r2SCAN+rVV10 predicts that a free-standing (100) film of 4 cation layers cut from polar orthorhombic (Pca21) ZrO2 (polar axis c, bare) (remark: not checked against measurements; it may have no barrier to the lower form; only metastable; the k-mesh can miss a band edge) has an ionisation energy I measured to the upper of the slab's two vacuum levels of 7.40 eV, an ionization energy (IE) on the side with the lower vacuum energy of 7.06 eV, an electron affinity referenced to the higher of the slab's two vacuum levels of 3.90 eV, an EA (lower-vacuum-level face) of 3.56 eV and a calculated energy band gap (counting any surface states) of 3.50 eV.
r2SCAN+rVV10 predicts that a free-standing HfO2 slab (parent phase: antipolar orthorhombic Pbca, orientation: (100), cation layers: 2) (indexed on a 10.0 × 5.2 × 5.0 Å cell, bare) (remark: not checked against measurements; the k-mesh can miss a band edge) has an ionisation potential averaged over the two faces of 7.52 eV, a mean electron affinity of the two faces of 3.12 eV and a calculated energy band gap (counting any surface states) of 4.39 eV.
one-shot HSE06 on r2SCAN+rVV10 orbitals and geometries predicts that a free-standing (001) film of 6 cation layers cut from polar orthorhombic (Pca21) Hf0.5Zr0.5O2 (polar axis c, Hf and Zr in alternate planes, with 1 × (O replaced by N on the positive face and O replaced by F on the negative face) per 26 Å² cell) (remark: this method missed its lab check; the k-mesh can miss a band edge) has an ionisation energy from the bulk band edge (polarisation's positive face) of 8.85 eV and a bulk-based ionization potential (IP) of the negative polar face of 8.40 eV.